formula; symmetry; system; functional; average volume per atom [A^3/atom]
tetragonal GeSb₂Te₄ (GST124); I4̄m2; -; PBEsol; 30.5
rhombohedral Ag2 Au1 Cu1 In1; R3m; at 6 GPa; r2SCAN; 16.6
tetragonal Nb1 O5 W1; I4mm; -; PET-OMAD-S (machine-learned potential); 18.3
cubic C1 Mn3 Sn1; Pm3̄m; +2% isotropic strain within the (001) plane; PBE; 12.2
monoclinic Ge1 N4 Si2; Pm; +1% isotropic strain within the (100) plane; GFN1-xTB (tight binding); 11.9
Al2PAs; R3m; -3% biaxial strain in the (0001) plane; PBEsol; 20.7
tetragonal Al2 Au2 Th1; P4/nmm; -; optB86b-vdW; 20.1
monoclinic Nb1 Te4 W1; Cm; -; rev-vdW-DF2; 25.8